First-principles data

We ran DFT (r2SCAN) on Y₂W₂Si₂C (space group C2/m) and found that its modulus of rigidity (G) is 84.0 GPa, its Young modulus is 213 GPa, its Poisson ratio (ν) is 0.27, its density is 8.29 g/cm³, its bulk modulus −V(∂P/∂V) is 153 GPa and its elastic anisotropy index Aᵁ is 0.69. We ran DFT (r2SCAN) on KYBeF₆ (space group P2₁/m) and found that its modulus of rigidity (G) is 27.0 GPa, its Young modulus is 69.3 GPa, its Poisson ratio (ν) is 0.28, its density is 3.54 g/cm³, its bulk modulus −V(∂P/∂V) is 49.1 GPa and its elastic anisotropy index Aᵁ is 1.1. When Ti₃Mo₂Ir (space group Cmmm) is calculated with DFT (r2SCAN), the modulus of rigidity (G) is 63.8 GPa, the Young modulus is 173 GPa, the Poisson ratio (ν) is 0.36, the density is 9.55 g/cm³, the bulk modulus −V(∂P/∂V) is 205 GPa and the elastic anisotropy index Aᵁ is 0.38. We ran DFT (r2SCAN) on La₂Ir₅Ga₂ (space group R3̄m) and found that its modulus of rigidity (G) is 79.9 GPa, its Young modulus is 210 GPa, its Poisson ratio (ν) is 0.31, its density is 14 g/cm³, its bulk modulus −V(∂P/∂V) is 185 GPa and its elastic anisotropy index Aᵁ is 0.16.